Calculated properties

compound & space group & system & functional & closest separation of the Y atom pair [Å] \\
\hline
monoclinic YMg7C8N16 & No. 10 & far configuration & r²SCAN & 6.118 \\